1. bare RuAl(110), surface Ru atom (bonded to 6 Al and 4 Ru, and to 2 C of the adsorbate; 0.2 Å above the adsorbate-free surface's top heavy atom; one of 2 alike) beside intact adsorbed (benzene)(1,3-cyclohexadiene)ruthenium, coverage 1.00 per nm²: PBEsol ΔSCF on r²SCAN+rVV10 geometries (remark: its lab check passed, but had no case like this; partly dissociated, with a bond stretched by over 18%; at best metastable, as a reacted form is lower) core-level Ru 3d5/2 binding-energy shift (relative to the substrate's own line) 0.47 eV
2. Mo(110) (clean surface), Ru atom (bonded to 7 C, and to 3 Mo of the surface) of intact adsorbed (benzene)(1,3-cyclohexadiene)ruthenium, at a coverage of 0.89/nm²: PBEsol ΔSCF on r²SCAN+rVV10 geometries (remark: not checked against measurements; partly dissociated, with a bond stretched by over 18%; less sure for a transition metal in a compound) core-level Ru 3d5/2 binding-energy shift (relative to Ru bonded to 10 C in gaseous Ru(C6H6)(chd), after adding the adsorbate-free surface's work function) -0.37 eV
3. Ru(0001) (clean surface), Ru atom (in C10H9Ru; bonded to 8 C, and to 3 Ru of the surface) of reacted RuCp2 (split into C10H9Ru (on Ru) and H (on Ru)), at a coverage of 0.99/nm²: RPBE ΔSCF on r²SCAN+rVV10 geometries (remark: not checked against measurements; other products may be lower; less sure for a transition metal in a compound) core-level Ru 3d5/2 binding-energy shift (relative to Ru bonded to 10 C in gaseous RuCp2, after adding the adsorbate-free surface's work function) -0.72 eV
4. dehydrated amorphous SiO2 surface exposing strained silicon atoms and bearing 1.4 free OH groups per square nanometer, Ru atom (bonded to H and 10 C) of intact adsorbed (2,4-dimethylpentadienyl)(ethylcyclopentadienyl)ruthenium, at a coverage of 0.69/nm²: PBEsol ΔSCF on r²SCAN+rVV10 geometries (remark: not checked against measurements; one small patch, and a learned potential made the glass; the surface is metastable, as it has a lower form; less sure for a transition metal in a compound) core-level Ru 3d5/2 binding-energy shift (relative to Ru bonded to 10 C in gaseous Ru(EtCp)(dmpd)) 1.87 eV